Calculated properties

* rhombohedral NaYF4(11-20) surface (No. 166), 5.9-Å-thick slab: DFT-PBEsol electron affinity 2.14 eV
* tetragonal SnS2(110) surface (No. 122), 7.8-Å-thick slab: DFT-PBEsol electron affinity 4.91 eV [experiment: SnS2 (P-3m1): electron affinity 4.24 eV]
* trigonal ordered Sc0.5Al0.5N(11-20) surface (No. 156), 6.7-Å-thick slab: WC electron affinity 2.12 eV
* In2GaAlP4 (Cm), (010) surface, 4.0 Å film: DFT-r2SCAN electron affinity 3.58 eV
* monoclinic Si2GeN4(010) surface (No. 11), 5.9-Å-thick slab: HSE06@PBE electron affinity 4.01 eV
* Sn2Ge2Se5S3, sheet: HSE06@PBE (remark: doubtful) electron affinity 5.44 eV
* monoclinic PtP2SnSe6 (No. 5), atomically thin sheet, 2-layer slab: HSE06@PBE electron affinity 4.44 eV
* CdZn3O4 (P3m1), (11-20) surface, 5.0 Å film: PBEsol+D3 electron affinity 4.24 eV
* trigonal ordered Cd0.5Zn0.5O(11-20) surface (No. 156), 6.9-Å-thick slab: DFT-HSE06 electron affinity 4.57 eV
* Ge2SiH, sheet: DFT-r2SCAN electron affinity 3.50 eV
* W2MoTe4Se2, atomically thin sheet: DFT-r2SCAN electron affinity 3.79 eV
* CdSiP2 (R3m), (11-20) surface, 7.8 Å film: revPBE electron affinity 4.46 eV
* WSTe, V_S⁰ center in a sheet, calculated in a cell of 36 atoms: HSE06@PBE (remark: doubtful) electron affinity 3.04 eV
* Sb2S3 (C2/m), sheet, 2 layers: DFT (LDA) electron affinity 5.10 eV
* PbSnSSe (R3m), (11-20) surface, 12.8 Å film: HSE06@PBE electron affinity 3.50 eV
* orthorhombic InGaAlAs3(010) surface (No. 44), 8.2-Å-thick slab: HSE06@PBE electron affinity 3.75 eV
* Bi4InSbTe9 (Cm), sheet, 2 layers: vdW-DF-cx (remark: doubtful) electron affinity 4.77 eV
* orthorhombic Y2O3(010) surface (No. 56), 12.1-Å-thick slab: DFT-r2SCAN electron affinity 1.55 eV [experiment: Y2O3 (Ia-3): electron affinity 1.84 eV]
* Bi4Sb2Te9, atomically thin sheet: r²SCAN+rVV10 electron affinity 4.40 eV
* HfZrO4 (P21/m), (010) surface, 7.2 Å film: DFT-r2SCAN electron affinity 2.18 eV
* monoclinic InGaO3(100) surface, 6.3-Å-thick slab: HSE06@PBE electron affinity 4.45 eV
* Janus SnSSe (No. 156), atomically thin sheet, 5-layer slab: PBE+D3(BJ) (remark: doubtful) electron affinity 6.12 eV
* monoclinic BaPSe3(010) surface (No. 14), 8.1-Å-thick slab: DFT-PBEsol electron affinity 4.22 eV
* orthorhombic OsSnS(100) surface (No. 31), 6.1-Å-thick slab: PBE0@PBE (remark: doubtful: the step to a band edge, which was taken from another method's bands, may not hold here) electron affinity 3.95 eV